DFT results

At the SevenNet-l3i5 (machine-learned potential) level, sodium silver copper fluoride (NaAgCuF4) (space group Pc, no. 7) shows a GH of 10.83 GPa, an E_VRH of 29.89 GPa, an isotropic Poisson ratio (VRH) of 0.380, a longitudinal wave speed cL in a polycrystal of 3.464 km/s, an isotropic aggregate VS of 1.524 km/s and a Debye characteristic temperature from elastic data of 213.8 K.